Within hybrid DFT (HSE06), Ni2MoGe3 (010) in Pmc2_1 (8.8 Å film) is found to have a computed energy gap of 0.00 eV.